DFT-r2SCAN run on Cl substituting for Si at the Σ9 (221)[1-10] symmetric tilt grain boundary in fluorite CoSi2, solute replacing Si at 2.0 Å from the GB plane, coverage of 1 atom per 1.27 nm² (remark: not checked against measurements) finished: bulk-to-segregation-site energy difference for the solute, substitutional in bulk CoSi2 as reference (negative = exothermic segregation) = -0.93 eV